DFT results

* reaction TaCl* → Ta* + Cl* on N-terminated ε-TaN(10-11): rev-vdW-DF2 length of the breaking Ta-Cl bond in the transition state 3.13 angstrom, magnitude of the imaginary vibrational wavenumber at the saddle point, slab kept rigid 78 cm^-1, net adsorbate charge at the transition state from Bader analysis 0.31 e, ΔZPE‡ (forward) -0.01 eV